Formula	Symmetry	System	Theory	Remark	Formation energy [eV]
In6AlSb7	R3	Sb(i)^{0} center, 42-atom supercell, elemental reference states	r2SCAN meta-GGA	-	2.83
CoRe2O8	P-3	V(O)^{0} center (1-fold site), 33-atom supercell, elemental reference states	DFT-LDA	doubtful: it includes the strain energy of another functional's geometry	4.37
In2GaP2As	I-4m2	neutral In vacancy, 30-atom cell, from the pure elements	PET-MAD-S 1.6 (machine-learned potential)	-	3.88
Ba5InAl5	P-6m2	C(i)^{0} center, 33-atom supercell, elemental reference states	GGA-PBEsol	-	1.55
Y8Ge5S	I-4	V(Y)^{0} center (3-fold site), 28-atom supercell, elemental reference states	r2SCAN meta-GGA	-	1.70
Ga3AlSb4	C2221	neutral Ga vacancy (site 1 of 2), 32-atom cell, from the pure elements	SCAN+rVV10	doubtful: it includes the strain energy of another functional's geometry	2.61
SrSnHf2O6	R3	V(O)^{0} center (next to 2 Hf), 30-atom supercell, elemental reference states	r2SCAN meta-GGA	-	6.65
NaLiH2S2	C2	V(S)^{0} center, 24-atom supercell, elemental reference states	MACE-MPA-0 (machine-learned potential)	-	2.42